Compound	Symmetry	Method	Net moment [μB per atom]
LiRh2Ga	Fm-3m, No. 225	DFT (r2SCAN)	0.0
LuMgNi4Sn2	R-3m, No. 166	DFT (r2SCAN)	0.0